Computed values

Crystal & Space group & System & Functional & Remark & Result \\
\hline
β'-Mo3Sm2O12 & - & - & r2SCAN+U & - & volume per atom 17.4 Å3/atom \\
LuTe2 & C2/m & temperature: 300 & Boltzmann equation in the hybrid HSE06 & - & direction-averaged lattice thermal conductivity κ_lat at 300 K from the HSE06 phonon BTE 3.06 W/m·K; HSE06-BTE phonon thermal conductivity at 300 K, minimised over all directions 1.17 W/m·K; max/min LTC anisotropy at 300 K (DFT-HSE06 + BTE) 3.54; average phonon linewidth as a percentage of frequency at 300 K from a BTE calculation at the HSE06 level 1.72 %; relative coherence contribution to the lattice thermal conductivity at 300 K (BTE, HSE06) 2.08 % \\
CaBiSiS4 & P4/nnc & - & r²SCAN & - & ΔHf -0.98 eV per atom \\
Co3HoO6 & C2/m & temperature: 300 & Boltzmann equation in the hybrid HSE06 & - & direction-averaged lattice thermal conductivity κ_lat at 300 K from the HSE06 phonon BTE 31.95 W/m·K; HSE06 lattice thermal conductivity along the least conductive direction at 300 K 13.54 W/m·K; ratio of the largest to the smallest principal lattice thermal conductivity at 300 K calculated with the HSE06 hybrid functional 3.4; mean fractional phonon linewidth ⟨Γ/ω⟩ at T = 300 K from HSE06 0.6 %; relative coherence contribution to the lattice thermal conductivity at 300 K (BTE, HSE06) 0.82 % \\
TeSe2 & R-3m & - & HSE06+D3 & - & electronic contribution to the dielectric constant 17.03; lowest optical phonon frequency at Γ 43 1/cm; maximum phonon frequency ω_max at Γ (with NAC) 240 1/cm \\
Pt2LaO4 & P42/mmc & - & r²SCAN & - & magnetization M 0.00 μ_B/atom \\
Bi2SnNa3 & P4/mmm & - & r2SCAN+rVV10 & - & ΔHf -0.32 eV per atom \\
Ti3NbN4 & R-3m & - & r²SCAN & - & volume per atom 9.8 Å3/atom \\
CrMnSi4 & P2 & - & r²SCAN & - & maximum local moment m_max 1.41 μB; magnetic polarization J 0.17 T; ferromagnetic stabilization energy relative to the lowest competing magnetic order 3.7 meV per magnetic atom \\
Al2CaSiS6 & Cmce & - & r²SCAN & - & volume per atom 22.9 Å3/atom \\
chalcopyrite BeSiN2 & I-42d & - & DD-RSH-CAM & - & theoretical DD-RSH-CAM Eg(min. direct) − Eg(fundamental) 0.00 eV \\
HfCuTlS3 & Cmcm & temperature: 900, bands: hse06, carriers: electrons, doping: 19 & AMSET without the carriers' screening of phonons (r2SCAN's bands fitted to HSE06's, with spin-orbit coupling) & - & S (AMSET, ne = 10¹⁹ cm⁻³, T = 900 K) -582 μV/K; maximum n-type power factor at 900 K (AMSET) 17.5 μW/(cm K²); maximum n-type power factor along the best axis at 900 K (AMSET) 47.6 μW/(cm K²); n-type power factor anisotropy at 900 K (AMSET, best-axis peak over worst-axis value at the same doping) 56.1; maximum n-type thermoelectric figure of merit at 900 K for an assumed κL 1.03 \\
Cs3NbTe4 & Pnma & (110) surface & r2SCAN+rVV10 & - & E_surf 0.24 J m-2 \\
GeSi2O6 & C2 & (001) surface & r²SCAN & - & ionisation energy 8.84 eV \\
Sc4O2S3 & P63/mmc & - & r2SCAN+rVV10 & - & magnetization M 0.00 μ_B/atom \\
Mg6Ni3Mn2O12 & C2 & - & r2SCAN+U & - & modulus of elasticity in shear 99 GPa; tensile modulus 247 GPa \\
BNH & Cm & - & r2SCAN+D4 & - & ρ 1.60 g cm⁻³ \\
(131)-oriented PtLaSi2 surface & Cmcm & - & r²SCAN & - & E_vac − EF 3.76 eV \\
Nb2Tl2O7 & Ima2 & gap: HSE06, wavelength: 248, period: 100, width: 30, height: 150 & Meep, on r2SCAN with the gap of HSE06 & - & wire-grid polarizer extinction ratio at 248 nm 32.7 dB; wire-grid transmittance T at λ = 248 nm 35 % \\
Ag3Zn5Al3 & R3m & - & r²SCAN & - & majority-minus-minority spin polarisation of the current 0.00 %; ωp,min over all directions 5.52 eV; maximum plasma frequency over all directions 5.89 eV; ρλ product 14.4 10⁻¹⁶ Ω m²; ρλ figure of merit along the optimum axis 13.3 10⁻¹⁶ Ω m²; ρλ along the worst axis 17.4 10⁻¹⁶ Ω m² \\
Zn4Sb2Te3 & P-4 & - & r2SCAN+rVV10 & - & ΔHf -0.34 eV per atom \\
Th3Sb4 & I-43d & temperature: 300 & derived from AMSET without the carriers' screening of phonons (r2SCAN's bands fitted to HSE06's, with spin-orbit coupling), and from the phonons' Boltzmann equation (r2SCAN) & - & n-type zT_max at 600 K with κ_lat extrapolated from 300 K 0.41 \\
α-Dy2Si2O7 & - & - & r²SCAN & - & harmonic vibrational heat capacity per unit volume at 298 K calculated with r2SCAN 2.38 MJ/(m³·K) \\
Li63Al8N8 & P3m1 & - & r²SCAN & - & volume per atom 18.6 Å3/atom \\
Ga3ScO5 & C2/m & temperature: 300 & r²SCAN & - & r2SCAN Boltzmann-transport lattice thermal conductivity κl along the best-conducting direction at 300 K 30.46 W/m·K; isotropic average of the lattice thermal conductivity tensor at 300 K without isotopic disorder (phonon Boltzmann equation, r2SCAN meta-GGA) 16.59 W/m·K; 4ph scattering rate Γ_4ph normalised by the total rate for heat-carrying modes at 300 K (BTE with r2SCAN force constants) 4.9 %; phonon MFP at 50% of cumulative κL at 300 K from the Boltzmann transport equation with r2SCAN 79.9 nm; κL along a at 300 K (BTE, r2SCAN) 11.09 W/m·K; b-axis lattice thermal conductivity at 300 K from the Boltzmann transport equation with r2SCAN 30.46 W/m·K \\
CrFeF6 & R-3 & temperature: 300 & Boltzmann equation in r2SCAN+U & - & r2SCAN+U BTE mode-averaged phonon linewidth normalized by frequency at 300 K 1.80 %; relative contribution of phonon coherences to the lattice thermal conductivity at 300 K (BTE, r2SCAN+U) 4.00 % \\
ScInGa2S6 & P31 & - & r2SCAN, at 300 K with vibrations & - & vibrationally corrected r²SCAN volume at 300 K 24.07 Å3/atom \\
AuSi2P3 & Cc & - & HSEsol & - & magnetization M 0.00 μ_B/atom \\
Be2RuFe2Si3 & P4/mmm & - & r²SCAN & - & modulus of elasticity in shear 172 GPa; tensile modulus 415 GPa \\
SnRb2Te4 & C2/m & - & r2SCAN+rVV10 & - & volume per atom 42.5 Å3/atom \\
ZnMgO2 & Pna21 & bands: hse06, direction: fastest, kelvin: 300, field: 300, length: 50 & ensemble Monte Carlo (on r2SCAN's valleys corrected by HSE06) & still rising where the simulation ends & peak electron drift velocity 2.55 10⁷ cm/s \\
MoNbO2F6 & C2 & temperature: 300 & Boltzmann equation in r2SCAN+U+rVV10 & without scattering by spins & κl,avg (300 K, phonon BTE, r2SCAN+U) 4.38 W/m·K; smallest principal value of the r2SCAN+U+vdW lattice thermal conductivity tensor at 300 K 1.76 W/m·K; lattice thermal conductivity anisotropy κ_max/κ_min at 300 K (r2SCAN+U, BTE) 3.76 \\